First-principles data

GdAgOSe (P4/nmm) was studied in PBEsol, where its V/N equals 17.9 Å³ per atom.